compound & case & theory & remark & initial-state oxygen 1s core-electron binding energy minus its mean value in the film without defects [eV] & O 1s BE shift (initial state only, same atom, defective minus pristine) [eV] \\
\hline
a-In-Ga-O (cation ratio In:Ga = 3:1) & O atom (bonded to 3 In; to 4 In without the defect; 3.48 Å from the defect) at an O vacancy (charge +2; the missing O was bonded to 2 In and 1 Ga; nearest metals In at 2.3 Å, Ga at 2.3 Å, In at 2.4 Å, Ga at 3.2 Å and In at 3.4 Å) & DFT (r2SCAN) & not checked against measurements; a learned potential made the glass; includes a lasting rearrangement of the glass; without the cell's charged background, about 0.2 eV higher per unit of positive charge; with the core hole its sign may differ & -0.13 & -0.17 \\